DFT results

We ran CHGNet 0.3.0 (machine-learned potential) on tetragonal ordered Sn0.125Si0.875 [No. 121] (remark: without LO-TO splitting) and found that its highest-frequency Γ mode without LO–TO splitting is 383 1/cm.
We ran PBEsol on Ag2PdO2 [Immm] (remark: without LO-TO splitting) and found that its highest-frequency Γ mode without LO–TO splitting is 476 1/cm.